compound; space group; case; method; remark; result; experiment
Bi₂O₈Sr₃; R-3m; -; DFT (r2SCAN); without LO-TO splitting; top optical phonon 732 cm-1; -
HfMn₂V; Fm-3m; -; DFT (PBEsol); -; net moment 0.1 μB/atom; -
ordered GeS₀.₂₅Se₀.₇₅; Pm; at 4 GPa; hybrid DFT (HSE06); -; computed smallest direct gap 1.335 eV; -
N₃VZr₂; C2/m; -1% biaxial strain parallel to (001); DFT (PBEsol); -; volume 11 Å³/atom; -
defect stannite zinc thiogallate; -; -; HSE06@PBE; -; computed band gap 2.8 eV; -
Ni2PtPd; C2/m; -1% biaxial strain in the (001) plane; SevenNet-0 (machine-learned potential); -; "energy relative to the unstrained cell 1.864 meV/atom; mean in-plane stress, positive in tension -2.262 GPa"; -
MoSr₂Te₆Ti; P-3m1; -; MACE-MPA-0 (machine-learned potential); "doubtful: it relaxed to a cell whose proportions differ from the given one's by over 8%; without LO-TO splitting"; top optical phonon 163 cm-1; -
Al₂O₆ScY; I-42m; -; DFT (PBE); doubtful: it includes the strain energy of another functional's geometry; energy of formation -3.2 eV/atom; -
CIn₂Te; R3m; +2% biaxial strain parallel to (0001); DFT (PBE); -; volume 26 Å³/atom; -
akimotoite (magnesium metasilicate); R-3; -1% biaxial strain parallel to (0001); hybrid DFT (HSE06); -; computed smallest direct gap 7.934 eV; unstrained MgSiO3 (enstatite, Pbca): band gap = 8.8 eV (300 K, normal-incidence specular reflectance)
S₂SiTi; Pmm2; -; PBE+D3(BJ); -; "density of states at the Fermi level 0.181 states/eV per atom; mean Fermi velocity 4.404 10⁵ m/s"; -
hcp Ir; P63/mmc; -3% biaxial strain in the (0001) plane, other dimensions held; MEAM (force field); -; lowest optical phonon at the zone centre (negative if imaginary) 147.7 cm⁻¹; -
ZrTi3Si8; C222; -; LAK; -; computed band gap 0.0 eV; -
Nb3Mo3RhAl; Pmm2; -; r2SCAN+rVV10; -; computed band gap 0.0 eV; -
BaPd₅; P6/mmm; -; DFT (LDA); without LO-TO splitting; top optical phonon 240 cm-1; -
AgCrSeTe; R3m; -1.5% biaxial strain parallel to (0001); DFT (LDA); -; volume 22 Å³/atom; -